DFT results

crystal & symmetry & case & method & remark & result \\
\hline
trigonal ordered Sn$_{0.2}$Si$_{0.8}$C & #156 & - & PBEsol & - & directional harmonic mean hole mass ⟨1/m$_h$*⟩⁻¹ 0.598 m_e \\
CuAu-I Al$_{0.5}$In$_{0.5}$As & - & (001) biaxial strain, ε = +2.4% & PBEsol & - & directional harmonic mean hole mass ⟨1/m$_h$*⟩⁻¹ 0.100 m_e; strain-induced change in total energy 7.690 meV/atom; average in-plane stress (tensile positive) 1.987 GPa \\
AsNbO4 & Pna21 & +2.4% uniaxial strain along [001], other dimensions held & GLLB-SC & - & directional harmonic mean hole mass ⟨1/m$_h$*⟩⁻¹ 4.451 m_e \\
orthorhombic B$_5$N$_2$P$_3$ & #44 & - & PBE & doubtful & directional harmonic mean hole mass ⟨1/m$_h$*⟩⁻¹ 0.307 m_e \\
ZrPCl & P-4m2 & at 0.5 GPa & PBEsol & - & directional harmonic mean hole mass ⟨1/m$_h$*⟩⁻¹ 0.891 m_e \\
orthorhombic TaAu$_3$S$_2$Te$_2$ & #35 & - & SCAN & - & directional harmonic mean hole mass ⟨1/m$_h$*⟩⁻¹ 0.309 m_e \\
kyanite (Al$_2$SiO$_5$) & #2 & at a pressure of 3 GPa & mBJ & - & directional harmonic mean hole mass ⟨1/m$_h$*⟩⁻¹ 2.689 m_e \\
chalcopyrite-type LiPN$_2$ & - & (001) biaxial strain, ε = -1% & PBE & - & directional harmonic mean hole mass ⟨1/m$_h$*⟩⁻¹ 1.341 m_e; strain-induced change in total energy 0.982 meV/atom; average in-plane stress (tensile positive) -1.598 GPa \\
orthorhombic Zr$_2$SrBaO$_6$ & #44 & -3% equibiaxial strain in (010), other strain components zero & revPBE & doubtful & directional harmonic mean hole mass ⟨1/m$_h$*⟩⁻¹ 2.442 m_e \\
AgAlTe2 & I-42d & +0.75% biaxial strain in the (001) plane & SCAN & - & directional harmonic mean hole mass ⟨1/m$_h$*⟩⁻¹ 0.288 m_e \\
Cu2InGaO4 & P-3m1 & at 12 GPa & PBE & doubtful & directional harmonic mean hole mass ⟨1/m$_h$*⟩⁻¹ 3.040 m_e \\
orthorhombic Sn$_3$HfO$_8$ & #21 & (001) biaxial strain, ε = -2.25% & PBEsol & doubtful & directional harmonic mean hole mass ⟨1/m$_h$*⟩⁻¹ 2.485 m_e \\
cubic LiF & #225 & at a pressure of 10 GPa & PBEsol & doubtful & directional harmonic mean hole mass ⟨1/m$_h$*⟩⁻¹ 2.192 m_e \\
rhombohedral Al$_3$ScO$_6$ & #146 & - & WC & doubtful & directional harmonic mean hole mass ⟨1/m$_h$*⟩⁻¹ 1.029 m_e \\
tetragonal InLu$_3$N$_4$ & #139 & - & optB86b-vdW & - & directional harmonic mean hole mass ⟨1/m$_h$*⟩⁻¹ 0.304 m_e \\
Al2GeSiO7 & Cm & - & PBEsol & doubtful & directional harmonic mean hole mass ⟨1/m$_h$*⟩⁻¹ 1.823 m_e \\